Simulation summary

Compound & System & Functional & Remark & E$_{seg}$ at the most stable segregation site, relative to a substitutional site in bulk MoSi$_{2}$ (negative if bound) [eV] \\
\hline
Al substituting for Mo at the (114)[1-10] symmetric tilt grain boundary in C11b MoSi2 & one solute atom per 0.81 nm² & RPBE & not checked against measurements & -1.31 \\
Cl on the Si site at the tetragonal MoSi$_{2}$(110)/TiN(001) coincidence interface & A = 1.06 nm² per solute, coincidence lattice of 6:12 surface meshes, azimuthal rotation 1.7°, TiN strained by 2.7% and -3.8% & RPBE & not checked against measurements; an idealized interface, with no sites tried inside the TiN & -2.34 \\